{"formula": "cubic Cu3AgBr4", "sg": "#215", "xc": "PET-MAD-S 1.6+D3(BJ) (machine-learned potential)", "B_0 [GPa]": 49}
{"formula": "rhombohedral TiW4", "sg": "#166", "xc": "PET-OMat-S (machine-learned potential)", "B_0 [GPa]": 252}